DFT results

With LDA, we obtain for HfIr2Ga (I4/mmm) (-2.4% biaxial strain in the (001) plane) a calculated band gap of 0.00 eV.